Calculations on Lu2SbSe3I3 (Cm, No. 8) with rev-vdW-DF2 yield a formation energy of -1.16 eV/atom.

Calculations on Al2ScLu (Fm-3m, No. 225) with r²SCAN yield a formation energy of -0.44 eV/atom.

With GGA-PBE, we obtain for nickel trichloride (R-3c, No. 167) a formation energy of -0.41 eV/atom.

Calculations on Rh3Ru3Na2B4 (P6/mmm, No. 191) with r²SCAN yield a formation energy of -0.20 eV/atom.

With GGA-PBE, we obtain for Al3La4O10 (I4/mmm, No. 139) a formation energy of -3.19 eV/atom.

Calculations on LuCsOF2 (P63/mmc, No. 194) (spin-restricted) with HSE yield a formation energy of -3.32 eV/atom.

With r2SCAN+rVV10, we obtain for ReBe2KN4 (P3, No. 143) a formation energy of -0.62 eV/atom.

Calculations on ClO2F3 (Imm2, No. 44) with r2SCAN+rVV10 yield a formation energy of -0.27 eV/atom.